DFT results

r²SCAN gives tetragonal Zr4CuGe in I422, no. 97 a cell volume per atom of 19.6 Å³/atom. r²SCAN predicts that orthorhombic Cu3Cr4Te8 in Imm2, no. 44 has a cell volume per atom of 24.3 Å³/atom.